Simulation summary

Crystal  System  Method  Remark  Bond dissociation energy at 0 K [eV]
gas-phase dissociation SiMe2(OSiMe3)2 → (CH3)3SiOSi(CH3)OSi(CH3)3 + CH3  parent molecule: octamethyltrisiloxane  ωB97M-V//ωB97X-D3(BJ)  not checked against measurements  4.16
reaction SiHClI$_2$(g) → SiClI$_2$(g) + H(g)  -  ωB97M-V//ωB97X-D3(BJ)  not checked against measurements  3.66
reaction HfH$_2$F(g) → HfH$_2$(g) + F(g)  -  r²SCAN-D4//ωB97X-D3(BJ)  not checked against measurements; a structure keeps a stray imaginary mode  7.19
the gas-phase dissociation Zr(MeCp)Me(OMe) → ZrMe(OMe) + MeCp  -  PBE0-D3(BJ)//ωB97X-D3(BJ)  not checked against measurements; a ground state's spin is unsure  4.52
the gas-phase dissociation SbH(NHMe)2 → SbH(NHMe) + NHMe  -  B2GP-PLYP-D3(BJ)//ωB97X-D3(BJ)  not checked against measurements  2.44
reaction COBr$_2$(g) → COBr(g) + Br(g)  -  r²SCAN-D4//ωB97X-D3(BJ)  not checked against measurements  2.50
the gas-phase dissociation MoOCl(OMe) → MoOCl + OCH3  -  CCSD(T)//ωB97X-D3(BJ)  not checked against measurements; some of this molecule's thresholds have a large triples correction  4.14
gas-phase dissociation RhMeF2 → RhMeF + F  -  PBE0-D3(BJ)//ωB97X-D3(BJ)  not checked against measurements  4.02
gas-phase dissociation CuCl(C2Me2) → Cu(C2Me2) + Cl  C2Me2: 2-butyne  ωB97M-V//ωB97X-D3(BJ)  not checked against measurements  5.07
gas-phase dissociation Si(NsBu2) → Si + NsBu2  -  B2GP-PLYP-D3(BJ)//ωB97X-D3(BJ)  not checked against measurements  3.81
gas-phase dissociation WO(NMe2) → WO + NMe2  -  ωB97M-V//ωB97X-D3(BJ)  not checked against measurements; a ground state's spin is unsure  3.42
reaction Mo(O)HCl(g) → MoHCl(g) + O(g)  -  B2GP-PLYP-D3(BJ)//ωB97X-D3(BJ)  not checked against measurements  6.88
cleavage of the AuCl–C$_2$H$_4$ bond in gas-phase AuCl(C$_2$H$_4$)  -  r²SCAN-D4//ωB97X-D3(BJ)  not checked against measurements  2.34
gas-phase dissociation SbMe2(NCO) → SbMe2 + NCO  -  PBE0-D3(BJ)//ωB97X-D3(BJ)  not checked against measurements  3.49
the gas-phase dissociation AlCl3(NH3) → AlCl2(NH3) + Cl  -  r²SCAN-D4//ωB97X-D3(BJ)  not checked against measurements  5.25
gas-phase dissociation Ir(MeCp)(C2H4)2 → Ir(MeCp)(C2H4) + C2H4  -  r²SCAN-D4//ωB97X-D3(BJ)  not checked against measurements  2.15